DFT results

Crystal	Theory	Remark	Work of separation per unit area [J/m^2]
Fd-3m LaRh2(111) on P63/mmc GaSe(0001)	r2SCAN+rVV10	this method failed a lab check: work of separation	1.01
hexagonal MoN (11-20)/α-SnWO4 (010)	r2SCAN+rVV10	this method failed a lab check: work of separation	2.07